Within r²SCAN ΔSCF on r²SCAN+rVV10 geometries, an O atom (in C5H14OSbSiTe; bonded to C and Sb; accepting an H bond from O) of the adsorbed product of the step O-Sb(OEt)2* + Te(SiMe3)2 → O-Sb(OEt)(Te(SiMe3))* + SiMe3(OEt) (earlier: Sb(OEt)3 binds at O-H and loses OEt as EtOH) on (101) surface of α-cristobalite SiO<sub>2</sub> with a single-silanol density of 4.9 nm⁻² (coverage 0.61 per nm²) (remark: its lab check passed, but had no case like this; the product may have lower forms) is found to have an initial-state contribution to the O 1s core-level shift relative to the substrate peak of 0.07 eV.
A surface O atom (bonded to 2 La, and to Zr of the adsorbate; 0.1 Å below the adsorbate-free surface's top heavy atom; one of 2 alike) beside the adsorbed product of the step O-H* + O-Zr(NMe2)3* → (O)2Zr(NMe2)2* + HNMe2 (earlier: Zr(NMe2)4 binds at O-H and loses NMe2 as HNMe2) on hydroxylated hexagonal La2O3(0001), with 10.0 OH per nm² (coverage 0.83 per nm²) was studied in r²SCAN ΔSCF on r²SCAN+rVV10 geometries (remark: its lab check passed, but had no case like this; one of several forms of this termination; the surface is metastable, as it has a lower form; the substrate's O line converged slowly; the product may have lower forms), where its initial-state contribution to the O 1s core-level shift relative to the substrate peak equals 0.15 eV.